Calculated properties

Q: What does r2SCAN give for Ga2NiMgCu4S8 (I-4m2, no. 119)?
A: The enthalpy of formation is -0.7 eV per atom.

Q: What does HSE06 give for K3As4OBr2Cl4F7 (P1, no. 1)?
A: The enthalpy of formation is -1.8 eV per atom.

Q: What does r2SCAN give for Hf15MgLi4N20 (P4/m, no. 83)?
A: The enthalpy of formation is -1.8 eV per atom.

Q: What does PBEsol give for Be2NbC2 (P-3m1, no. 164)?
A: The enthalpy of formation is -0.3 eV per atom.

Q: What does r2SCANh give for Mg2CdZnSi3As6S (P1)?
A: The enthalpy of formation is -0.5 eV per atom.

Q: What does r2SCAN+rVV10 give for Pt2SiS6 (C2/m, no. 12)?
A: The enthalpy of formation is -0.5 eV per atom.

Q: What does HSE06 give for CuNa2SbSe4 (I-42m, no. 121)?
A: The enthalpy of formation is -0.6 eV per atom.

In experiments on Hg2Mg (I4/mmm), the formation enthalpy is -0.209 eV/atom (298 K, Knudsen effusion mass spectrometry).
Task: estimate the PBEsol result for Hg2Mg (I4/mmm, no. 139).
Answer: enthalpy of formation -0.2 eV per atom

Task: estimate the r2SCAN result for MoAl2N4 (I-42d, no. 122).
Answer: enthalpy of formation -0.9 eV per atom

Experimentally, Nb2N (phase not stated) has a formation enthalpy of -246.9 kJ/mol (298 K).
Task: estimate the r2SCAN result for Nb2N (P4/mmm, no. 123).
Answer: enthalpy of formation -0.9 eV per atom

Task: estimate the r2SCAN+rVV10 result for Cu2BaSiTe4 (P3_121, no. 152).
Answer: enthalpy of formation -0.6 eV per atom

Task: estimate the r2SCAN result for K3NaO (Cmcm).
Answer: enthalpy of formation -0.7 eV per atom

Task: estimate the r2SCAN result for VCsN2 (Fd-3m, no. 227).
Answer: enthalpy of formation -1.0 eV per atom

Q: What does r2SCAN give for FeO2 (I4_1/amd, no. 141)?
A: The enthalpy of formation is -1.3 eV per atom.

Q: What does r2SCAN give for Zr6N5 (R-3m, no. 166)?
A: The enthalpy of formation is -1.8 eV per atom.

Task: estimate the r2SCAN result for ordered LiMg0.5Hg0.5 (Fm-3m, no. 225).
Answer: enthalpy of formation -0.3 eV per atom

Task: estimate the r2SCAN result for GdB3O6 (R-3c, no. 167).
Answer: enthalpy of formation -2.8 eV per atom

Task: estimate the HSE06 result for InRbTe2 (I4/mcm, no. 140).
Answer: enthalpy of formation -0.8 eV per atom

Q: What does r2SCAN+rVV10 give for CuNaSeF (P4/nmm, no. 129)?
A: The enthalpy of formation is -1.4 eV per atom.

Q: What does r2SCAN give for ZnAg2Li (Fm-3m, no. 225)?
A: The enthalpy of formation is -0.2 eV per atom.

Task: estimate the r2SCAN result for In2Ba6NaO6 (I4/mmm, no. 139).
Answer: enthalpy of formation -2.2 eV per atom

Q: What does PBE0 give for ordered CsRb1.5K0.5TaO4 (R3, no. 146)?
A: The enthalpy of formation is -2.3 eV per atom.

Task: estimate the r2SCAN result for Re3AgBa6Li2N12 (P2_1/m, no. 11).
Answer: enthalpy of formation -0.9 eV per atom

Q: What does r2SCAN give for Au6BaO4 (Fm-3m, no. 225)?
A: The enthalpy of formation is -0.5 eV per atom.